a free-standing (100) film of 16 cation layers cut from tetragonal (P42/nmc) HfO2, indexed on a 3.6 × 3.6 × 5.2 Å cell, bare by r2SCAN+rVV10 (remark: this method missed its lab check) -> Δd_7,8/d_bulk (cation layers counted from the surface, average of both surfaces) -5.7 %, Δd_8,9/d_bulk (cation layers counted from the surface, average of both surfaces) 5.3 %